Computed values

| compound | case | functional | remark | transition level below conduction band (+1/-1) [eV] |
|---|---|---|---|---|
| Cl occupying the oxygen site in underdense a-InGaZnO₄ (ρ = 5.53 g cm⁻³) | site average | HISS | a learned potential made the glass; not checked against measurements; some of its traps are shallow in r2SCAN, and may ionise in a larger cell | -0.13 |